First-principles data

Crystal	Space group	Theory	G0W0 correction to the HSE06 band gap [eV]
rock salt CsH	Fm3̄m	derived from G₀W₀@HSE06	1.60